DFT results

| compound | case | theory | remark | result |
|---|---|---|---|---|
| 4H-silicon carbide | pair made of a N substitutional on C and the O interstitial, 4H polytype, charge -1, on the C site with 4 Si at 1.89 Å, atom: O with 3 Si at 1.69 to 1.77 Å, part of the defect | PBEsol ΔSCF on r²SCAN geometries | such values missed their lab check | O 1s core-level binding energy shift relative to substitutional O on the C site in charge state +2 -4.13 eV |
| cleavage of free BHI⁺ into BH and I with the charge retained on the I fragment | - | ωB97M-V//ωB97X-D3(BJ) | not checked against measurements | dissociation energy (T = 0 K) 5.77 eV |
| bare α-Al2O3(0001) | O atom (in C3H5O2; bonded to C, and to Al of the surface) of reacted EtCOOH (split into C3H5O2 (on Al) and H (on O)), coverage 0.73 per nm² | r²SCAN ΔSCF on r²SCAN+rVV10 geometries | not checked against measurements; other products may be lower | core-level O 1s binding-energy shift (relative to O bonded to C in gaseous EtCOOH) -0.57 eV; initial-state part of the O 1s shift (relative to O bonded to C in gaseous EtCOOH) 0.53 eV; final-state (screening) part of the O 1s shift (relative to O bonded to C in gaseous EtCOOH) -1.10 eV |
| gaseous InMe3(NMe3) | name: trimethyl(trimethylamine)indium | ωB97X-D3(BJ) | - | In Hirshfeld charge 0.47 e; stockholder (Hirshfeld) charge on each methyl ligand -0.24 e; Hirshfeld charge on the trimethylamine ligand 0.25 e |
| gas-phase reaction TaMeCl4 → TaCl4 + Me | - | ωB97M-V//PBE0-D3(BJ) | - | bond strength as the dissociation enthalpy at T = 298 K 221.3 kJ mol⁻¹; ΔG_rxn at 298 K and 1 bar 174 kJ mol⁻¹; ΔG_rxn at 500 K and 1 bar 142 kJ mol⁻¹; ΔG_rxn at 700 K and 1 bar 110 kJ mol⁻¹ |
| the gas-phase dissociative ionization e⁻ + ReH3 → ReH2 + H⁺ + 2 e⁻ | - | ωB97M-V//ωB97X-D3(BJ) | not checked against measurements; a ground state's spin is unsure | thermochemical threshold Eth(0 K) 16.11 eV |
| gaseous PtBr4 | name: platinum tetrabromide | ωB97M-V//ωB97X-D3(BJ) | not checked against measurements | first VDE of the corresponding monoanion 5.15 eV |
| the reaction MoO2Cl2* + Si(CH3)3* → MoO2Cl* + SiCl(CH3)3* on Mo(110) | - | RPBE//rev-vdW-DF2 | - | activation energy relative to the separately adsorbed reactants 1.80 eV |